First-principles data

compound	case	theory	Ge 4p character of the vertically ionized orbital [%]	Cl 3p character of the vertically ionized orbital [%]	Ge 4s character of the vertically ionized orbital [%]	C 2p character of the vertically ionized orbital [%]	rms radius of the hole orbital for vertical ionization [Å]
gaseous GeEtCl2	name: dichloro(ethyl)germanium	ωB97M-V//ωB97X-D3(BJ)	39	24	16	14	2.0